{"compound": "VFe2Al", "space_group": "P4/mmm", "method": "WC", "DOS within ~0.2 eV of EF [states/eV per atom]": 0.483, "⟨vF⟩ [10⁵ m/s]": 1.864}
{"compound": "titanium lead carbide (Ti4PbC3)", "space_group": "P6_3/mmc", "method": "r2SCAN", "DOS within ~0.4 eV of EF [states/eV per atom]": 0.331}
{"compound": "Ta-Mo-W compound TaMoW4", "space_group": "C2/m", "method": "PET-MAD-S 1.6 (machine-learned potential)", "lowest optical phonon frequency at Γ (imaginary shown as negative) [cm^-1]": 120.3}
{"compound": "NbRuCoGa", "space_group": "F-43m", "method": "PET-OMat-S (machine-learned potential)", "formation energy per atom [eV atom⁻¹]": -0.31}
{"compound": "NiFe", "space_group": "R-3m", "method": "r2SCAN", "density ρ [g cm⁻³]": 8.495, "⟨dNN⟩ [angstrom]": 2.511, "length of lattice vector a [angstrom]": 2.511, "cell length c [angstrom]": 12.30, "shortest Ni–X distance (X any atom) [angstrom]": 2.511, "expt.": "NiFe (tetrataenite, P4/mmm): density = 8.28 g/cm³"}
{"compound": "Nb3CoNi2Si3", "space_group": "P3m1", "system": "+0.5% biaxial strain in the (0001) plane", "method": "PBEsol", "total energy per atom referenced to zero strain [meV atom⁻¹]": 0.559, "average of the two in-plane principal stresses (tension taken as positive) [GPa]": 1.353}
{"compound": "Hf3TaMn4", "space_group": "P4/mmm", "method": "PBEsol", "average volume per atom [A^3/atom]": 14.8}
{"compound": "hafnium chromium titanium nitride (HfCr2TiN2)", "space_group": "Pm", "method": "r2SCAN", "remark": "doubtful", "density ρ [g cm⁻³]": 8.413, "⟨dNN⟩ [angstrom]": 2.030, "length of lattice vector a [angstrom]": 4.728, "unit-cell parameter b [angstrom]": 2.970, "cell length c [angstrom]": 5.039, "conventional-cell β [degrees]": 91.41}
{"compound": "naquite (FeSi)", "method": "PBEsol", "remark": "doubtful: the gap is so narrow that the bands may be crossed or inverted", "calculated band gap [eV]": 0.13, "expt.": "band gap = 0.06 eV (B20, approximate value)"}
{"compound": "Ir-Ag compound IrAg7", "space_group": "Fm-3m", "system": "pressurized to 9 GPa", "method": "r2SCAN+rVV10", "DOS within ~0.2 eV of EF [states/eV per atom]": 0.366}
{"compound": "Mn-Au compound MnAu7", "space_group": "I4/mmm", "method": "SevenNet-l3i5 (machine-learned potential)", "formation energy per atom [eV atom⁻¹]": 0.03}
{"compound": "W-Nb-Pt compound WNbPt2", "space_group": "Cmmm", "method": "HSE06", "DOS within ~0.2 eV of EF [states/eV per atom]": 0.541, "⟨vF⟩ [10⁵ m/s]": 5.563}
{"compound": "CuP2WSe6", "space_group": "C2", "method": "LDA", "remark": "doubtful: a missing or small moment may come from starting with too little spin, or none", "calculated band gap [eV]": 0.00}
{"compound": "Cd2Hg4S3Se3", "space_group": "P3m1", "system": "+2.4% (0001) biaxial strain", "method": "r2SCAN0", "calculated band gap [eV]": 1.17}
{"compound": "Ti-V-Ru compound Ti3VRu4", "space_group": "P4/mmm", "method": "r2SCAN", "remark": "doubtful: it includes the strain energy of another functional's geometry", "formation energy per atom [eV atom⁻¹]": -0.70}
{"compound": "lutetium zinc silicide (Lu2ZnSi2)", "space_group": "Immm", "method": "MACE-MPA-0 (machine-learned potential)", "bulk elastic modulus [GPa]": 84}
{"compound": "orthorhombic TaNi3", "system": "uniaxially strained by -1% along [100]", "method": "r2SCAN", "calculated band gap [eV]": 0.00}
{"compound": "CaZn2Bi2", "space_group": "P-3m1", "method": "BEEF-vdW", "lowest optical phonon frequency at Γ (imaginary shown as negative) [cm^-1]": 31.17}
{"compound": "Ga4AsSb3", "space_group": "I-42m", "method": "r2SCAN", "bulk elastic modulus [GPa]": 57}
{"compound": "V-Rh compound V3Rh2", "space_group": "C2/c", "method": "r2SCAN", "remark": "doubtful", "cell length c [angstrom]": 6.251}
{"compound": "indium zinc sulfide (In4ZnS3)", "space_group": "P2/c", "method": "PET-OMAD-S (machine-learned potential)", "GH [GPa]": 16.24, "E_VRH [GPa]": 44.09, "ν_VRH": 0.358, "polycrystalline P-wave velocity [km s⁻¹]": 3.518, "transverse sound velocity vt of the polycrystalline aggregate [km s⁻¹]": 1.655, "Debye temperature from elastic wave velocities [K]": 198.7}
{"compound": "C4H20B4I2N2O6", "space_group": "P-1", "system": "pressurized to 3 GPa", "method": "rVV10", "calculated smallest valence-to-conduction band gap at the same k-point [eV]": 2.975}
{"compound": "Li2SiSe3", "space_group": "Cmc2_1", "method": "HSE06", "average volume per atom [A^3/atom]": 23.0}
{"compound": "lanthanum manganese phosphide (LaMnP2)", "space_group": "R-3m", "method": "SCAN+rVV10", "magnetization M [μB per atom]": 0.87}